{"formula": "In4AlSb4As", "sg": "P1, #1", "xc": "PET-OMat-S (machine-learned potential)", "E_f [eV/atom]": -0.15}
{"formula": "HfTiSi2", "sg": "P21/m", "case": "(010) surface, 5.6 Å film", "xc": "DFT (PBE)", "work function φ [eV]": 3.94}
{"formula": "PdNiGe2", "sg": "Pmc21, #26", "case": "(010) surface plane, 11.9 Å film", "xc": "r2SCAN meta-GGA", "electronic density of states near the Fermi level (within about 0.2 eV) [states/eV per atom]": 0.420}
{"formula": "SnGeO4", "sg": "Cmmm", "case": "(010) surface, 9.8 Å film", "xc": "HSE06@PBE", "theoretical electronic band gap [eV]": 2.45}
{"formula": "TaNb2C3", "sg": "Immm, #71", "case": "(001) surface plane, 4.8 Å film", "xc": "DFT (PBE)", "electronic density of states near the Fermi level (within about 0.2 eV) [states/eV per atom]": 0.612}
{"formula": "AuCu2Sn", "sg": "Cmcm, #63", "case": "(001) surface plane, 8.8 Å film", "xc": "DFT (PBEsol)", "work function φ [eV]": 4.63}
{"formula": "HfPt2SeS4Te", "sg": "Cm, #8", "xc": "r2SCAN+D3(BJ)", "E_f [eV/atom]": -0.80}
{"formula": "GeSiO4", "sg": "P-421m, #113", "case": "(100) surface plane, 4.3 Å film", "xc": "DFT (PBEsol)", "ionisation energy [eV]": 8.68}
{"formula": "AuBe5-type LuCu5", "case": "Vac_Lu^{0}, 24-atom cell", "xc": "DFT (PBE)", "electronic density of states near the Fermi level (within about 0.4 eV) [states/eV per atom]": 0.455}
{"formula": "SiSe2", "sg": "I-42d", "case": "(110) surface, 8.5 Å film", "xc": "DFT-LDA", "remark": "doubtful: it includes the strain energy of another functional's geometry", "E_surf [J/m^2]": 0.64}
{"formula": "AlGaAsSb", "sg": "Pm, #6", "xc": "r2SCAN meta-GGA", "VRH shear modulus G [GPa]": 38.34, "Young's modulus E in the Hill approximation [GPa]": 95.40, "max. Γ phonon freq. (computed cell) [cm^-1]": 362.6, "Poisson's ratio νH in the Hill approximation": 0.244, "estimated Vickers hardness (empirical correlation) [GPa]": 5.789, "polycrystalline P-wave velocity [km s⁻¹]": 4.917}
{"formula": "NbWCSi", "sg": "Pmm2, #25", "case": "Ga_Si, 1 in 8", "xc": "DFT (PBE)", "remark": "doubtful: it includes the strain energy of another functional's geometry", "substitution energy E_sub [eV]": 0.32}